We ran PET-OMat-S (machine-learned potential) on LiCdPTe4 (I-4, tetragonal) (uniaxial strain ε = -2.4% along [110]) (remark: without LO-TO splitting) and found that its top optical phonon is 340 cm-1.